Simulation summary

interstitial hydrogen in low-density amorphous InGaZnO<sub>4</sub> (5.24 g/cm³), +1 charge state, Ga–OH–In hydroxyl, d(Ga–O) = 2.02 Å, d(In–O) = 2.06 Å, d(H···O) = 1.69 Å to the next O by r2SCAN (remark: a learned potential made the glass; this method's wavenumbers just missed their lab check) => harmonic ν(O-H) 3336 1/cm, O–H bond distance 0.981 angstrom, Bader atomic charge of H 0.62 e